Calculated properties

* a-InGaZnO4, O atom (bonded to 1 In, 2 Ga and 1 Zn; 3.23 Å from the defect) at an O vacancy with one H 2.3 Å away (charge +1; as H on metal; the missing O was bonded to 1 In, 1 Ga and 2 Zn; the metals nearest to the vacant site are Ga at 2.0 Å, Zn at 2.2 Å, Zn at 2.4 Å, In at 3.0 Å and Ga at 3.1 Å): r2SCAN (remark: not checked against measurements; a learned potential made the glass; without the cell's charged background, about 0.2 eV higher per unit of positive charge; with the core hole its sign may differ) O 1s binding energy shift in the initial-state approximation, relative to the O mean in the pristine film 0.39 eV, initial-state O 1s core-level binding energy shift relative to the same atom in the defect-free structure 0.07 eV
* Ga vacancy near the SiO2 interface on both polar faces of GaN, 3.3 Å deep in GaN, interface 1, Ga-face (0001) GaN/SiO2: HSE06 (remark: one site in one model; a metastable level; the defect moves or rebonds away from this site; a broken-symmetry spin state; this method missed its lab check) E_t − E_v (+2/+1), GaN 1.12 eV
* aqueous Ga-P scission with H3PO4 as the etching species (Ga(OH)2(H2O)-PH2 cluster for GaP), no additional explicit H2O molecules, 1 mol/L etchant, path in which the incoming group first binds to the metal: ωB97M-V/SMD//B3LYP-D4 (remark: this method missed its lab check; the metal has fewer neighbors than in many solids, so may react far more easily than its film; the metal may hold too few waters; ωB97M-V's barriers on metals are below measured ones) gas-phase electronic contribution to ΔG‡ at 25 °C -5.1 kJ/mol, implicit solvation term in ΔG‡ (25 °C) 84.9 kJ/mol, ZPE part of the Gibbs barrier (25 °C) -16.9 kJ/mol, thermal enthalpy contribution to ΔG‡ at 25 °C -1.4 kJ/mol, contribution of the entropy of activation to ΔG‡ at 25 °C (−TΔS‡) 2.5 kJ/mol
* bare monoclinic ZrO2(-111), reaction ZnEt2 → ZnEt* + Et* (dissociative adsorption), computational cell spanning 1.33 nm^2: r2SCAN+rVV10 energy of the slab's highest occupied state with respect to vacuum prior to reaction -6.88 eV, position of the initial slab's lowest empty electronic state relative to E_vac -2.72 eV, product-state change in the outward cell dipole, referenced to the surface before the step 0.07 e Å
* reaction Si3H8* → SiH3SiH2* + SiH3* on Co/Si-terminated CoSi(100) precovered with 3.4 CO per nm², periodic surface cell of 1.17 square nanometres: RPBE//rev-vdW-DF2 (remark: not checked against measurements; it may split as it lands) surface reaction energy ΔE, each adsorbate in its own cell -1.46 eV
* wurtzite GaN (P63mc), Ca on Ga's site next to Cd on Ga's site, net spin 1 μB at charge -1 and 0 μB at charge -2, in a metastable form at charge -2: HSE06 (remark: the pair isn't bound at some charges; from an extrapolated curve; such barriers missed their lab check, and real ones can be far lower) classical barrier to hole trapping by the defect in charge state -2, from configuration-coordinate curves 0.44 eV
* amorphous In-Ga-Zn oxide (In:Ga:Zn = 4:1:1), O atom (bonded to 4 In; 3.88 Å from the defect) at an O vacancy holding two H (charge 0; as two H on metals; the missing O was bonded to 3 In; nearest metals In at 2.1 Å, In at 2.2 Å, In at 2.2 Å, In at 3.0 Å and In at 3.4 Å): HSE06 on r2SCAN geometries (remark: such values missed their lab check; a learned potential made the glass) ¹⁷O quadrupolar coupling constant C_Q 2.41 MHz
* CuAu-I ordered In0.5Ga0.5As, V_In–H_i center, In and Ga in alternate (001) planes (the real alloy is mostly random), charge -1, Cs symmetry, local vibrational mode: the highest of 3, mainly a stretch of As-H: RPBE at r2SCAN's lattice ω_harm (64-site cell, 1 k-point) 2000 cm-1
* chlorinated monoclinic HfO2(-111), with 9.2 Cl per nm², ligand transfer Cl* + Hdmae → dmae* + HCl (dmae = 2-dimethylaminoethoxide), which hands dmae to a top Hf atom (originally bonded to 4 O and 3 Cl), 1.31 nm² cell: rev-vdW-DF2//r2SCAN+rVV10 (remark: r2SCAN+rVV10 missed its lab check on barriers; a lower path may exist; includes the strain of a crowded layer) E_a from the adsorbed state 1.17 eV, transition state energy with respect to the separated reactants 0.53 eV, overall barrier including desorption (largest rise from any state to a later one) 1.17 eV
* rhombohedral ordered PbZr0.5Ti0.5O3 (#160), point defect Br_O, occupying the 9b position, with site-to-neighbor distances to 1 Ti and 1 Zr averaging 2.05 Å: r2SCAN Bader charge of the Br atom in charge state +1 -0.62 e
* aqueous cleavage of the Si-Ge bond of SiH-Ge at a corner of a ten-atom cage cut from silicon and capped with H, as on a (111) face, with Si elsewhere (a cluster model of SiGe) by F⁻, extra explicit waters: 3, etchant: 1 M, mechanism: associative: ωB97M-V/C-PCM//B3LYP-D4 (remark: this method missed its lab check) ΔG_RC relative to isolated reactants (T = 25 °C) 43.2 kJ/mol, activation free energy from the separated reactants to the first transition state (Si–F bond formation) at 25 °C 50.4 kJ/mol, Gibbs free energy of the first intermediate (adduct) relative to the separated reactants at 25 °C 38.8 kJ/mol, G(INT2) − G(separated reactants) at 25 °C (bond broken, new group on the center) 60.6 kJ/mol, G_rel of intermediate 3 (bond cleaved, new substituent on the central atom, 25 °C, zero at isolated reactants) 66.5 kJ/mol, relative Gibbs energy of TS4 (hydrogen transfer, 25 °C, separated reactants taken as zero) 86.8 kJ/mol
* reaction Mo(HN(CH3)2)(N(CH3)2)3N* → Mo(N(CH3)2)3N* + HN(CH3)2* on Mo/N-terminated β-Mo2N(001): r2SCAN+rVV10//rev-vdW-DF2 (remark: the same calculation in rev-vdW-DF2 missed its lab check; only an estimate, as no saddle converged) forward barrier E_a,fwd, referenced to the adsorbed reactant 0.96 eV